Computed values

At the PBE level, an antimony substitutional on germanium (next to 1 C) in Ge2SiC [P3m1] (1 in 18) shows a near-Fermi-level density of states (DOS, window half-width ≈ 0.4 eV) of 0.185 states/eV per atom. According to LDA, MgSnN2(11-20) [P-6m2] (7.5 Å film) (remark: doubtful: it includes the strain energy of another functional's geometry) has a surface energy per unit area of 1.25 J/m². At the LDA level, Ba2NiWO6 [Fm-3m] shows a magnetic moment per atom of 0.20 μ_B/atom. At the PBEsol level, Co2AsI(11-20) [P-6m2] (10.8 Å film) shows a near-Fermi-level density of states (DOS, window half-width ≈ 0.2 eV) of 1.035 states/eV per atom. At the PBE level, WPb2(0001) [P6222] (7.6 Å film) (remark: doubtful: it includes the strain energy of another functional's geometry) shows a surface energy per unit area of 0.49 J/m². According to vdW-DF-cx, ordered Zr0.5Ti0.5O2(001) [P21] (15.2 Å film) has an electron affinity of 1.53 eV. At the PW91 level, Al2NP(11-20) [R3m] (3.4 Å film) shows a computed minimum direct band gap of 2.775 eV. At the r2SCAN level, a gallium substitutional on magnesium in hexagonal MgB2 (1 in 8) (remark: doubtful: it includes the strain energy of another functional's geometry) shows a substitution energy of 1.47 eV.